First-principles data

Formula & Space group & System & Theory & Result \\
\hline
tetragonal Mg2SnSiN4 & I-4 & with -1.5% equibiaxial strain applied parallel to (001) & HISS & calculated widest DOS gap near the Fermi level E_F 4.509 eV; calculated highest occupied to lowest unoccupied eigenvalue gap 4.509 eV \\
(100) tetragonal SrIrGe3 surface & I4mm & 6.7 Å thick & PBEsol & surface energy γ 1.0 J/m² \\